First-principles data

r²SCAN gives B$_{3}$CaGaO$_{7}$ [Cmme] a formation enthalpy of -2.7 eV per atom.
HSE06 gives IrSnV [F$\bar{4}$3m] a calculated E$_{gap}$ of 1.2 eV.
r²SCAN gives BBiO$_{3}$ [R3m] a hole effective mass m$_{h}$* in the (001) plane of 1.1 m_0 and a hole effective mass along the c axis of 5.3 m_0.
r²SCAN predicts that W4MoCr5 [P4/mmm] has a site-projected magnetic moment of Mo of -0.19 μB.